DFT results

(NH4)2ThW6(HS3)2(S2)4S2Cl12 (P-1), (10-1) surface plane, against: water / r²SCAN+rVV10 (remark: about 0.8 eV more on a face of like energy) / depth of the valence band maximum below the vacuum level in semilocal DFT 5.48 eV / electron affinity χ from a semilocal functional 3.22 eV
Al2AsP (Pna2_1), (100) surface plane, against: water / r²SCAN+rVV10 / depth of the valence band maximum below the vacuum level in semilocal DFT 5.72 eV / electron affinity χ from a semilocal functional 3.56 eV
Na2Te (P6_3/mmc), (11-22) surface plane, against: water / r²SCAN+rVV10 / depth of the valence band maximum below the vacuum level in semilocal DFT 4.90 eV / electron affinity χ from a semilocal functional 2.63 eV
Ti4V2O13 (C2/m), (001) surface plane / r²SCAN+rVV10 / depth of the valence band maximum below the vacuum level in semilocal DFT 9.16 eV / electron affinity χ from a semilocal functional 7.10 eV
Ga2S3 (P-3m1), (0001) surface plane / r²SCAN+rVV10 (remark: about 1.6 eV more on a face of like energy) / depth of the valence band maximum below the vacuum level in semilocal DFT 5.55 eV / electron affinity χ from a semilocal functional 3.54 eV
Sr2ZrSnSi2O10 (P-1), (110) surface plane, against: GaN / DFT-r2SCAN / depth of the valence band maximum below the vacuum level in semilocal DFT 6.82 eV / electron affinity χ from a semilocal functional 2.11 eV
K2S (Amm2), (140) surface plane / r²SCAN+rVV10 / depth of the valence band maximum below the vacuum level in semilocal DFT 2.90 eV / electron affinity χ from a semilocal functional 0.18 eV
BaBi2Te2O12 (P-3), (0001) surface plane / r²SCAN+rVV10 / depth of the valence band maximum below the vacuum level in semilocal DFT 9.25 eV / electron affinity χ from a semilocal functional 7.40 eV
Ba3TeO6 (R-3), (01-12) surface plane / r²SCAN+rVV10 (remark: about 1.0 eV less on a face of like energy) / depth of the valence band maximum below the vacuum level in semilocal DFT 4.09 eV / electron affinity χ from a semilocal functional 0.78 eV
Cd3S2Cl2 (R-3m), (0001) surface plane / r²SCAN+rVV10 / depth of the valence band maximum below the vacuum level in semilocal DFT 6.98 eV / electron affinity χ from a semilocal functional 5.25 eV
Tm4Y3P3S6 (P31m), (2-1-12) surface plane, against: TiO2 / r²SCAN+rVV10 (remark: 4f levels left out) / depth of the valence band maximum below the vacuum level in semilocal DFT 4.84 eV / electron affinity χ from a semilocal functional 4.11 eV
ScVO4 (C2/c), (010) surface plane / r²SCAN+rVV10 / depth of the valence band maximum below the vacuum level in semilocal DFT 7.81 eV / electron affinity χ from a semilocal functional 5.49 eV
SrHf(BO3)2 (R-3), (01-12) surface plane, against: GaN / DFT-r2SCAN / depth of the valence band maximum below the vacuum level in semilocal DFT 7.64 eV / electron affinity χ from a semilocal functional 1.76 eV
GeSiS3 (P1), (001) surface plane / r²SCAN+rVV10 / depth of the valence band maximum below the vacuum level in semilocal DFT 5.16 eV / electron affinity χ from a semilocal functional 3.17 eV
Mg9CdZn10O20 (Pm), (001) surface / r²SCAN+rVV10 / depth of the valence band maximum below the vacuum level in semilocal DFT 6.62 eV / electron affinity χ from a semilocal functional 4.37 eV
CsYAl2Sb2Te2 (P-3m1), (0001) surface plane / r²SCAN+rVV10 / depth of the valence band maximum below the vacuum level in semilocal DFT 1.33 eV / electron affinity χ from a semilocal functional 0.41 eV